Simulation summary

CaPtWO6 (P312) / DFT-PBEsol / ΔE_f -1.92 eV/atom